Calculated properties

YSc$_3$P$_4$ [No. 221]
functional: HSE06 hybrid DFT
remark: doubtful: it includes the strain energy of another functional's geometry
enthalpy of mixing ΔH$_{mix}$ from the Fm-3m end members ScP and YP: 41.76 meV per atom